Computed values

formula & space group & theory & calculated band gap [eV] \\
\hline
CoNi$_{7}$ & R$\bar{3}$m & PBEsol+DMFT & 0.00 \\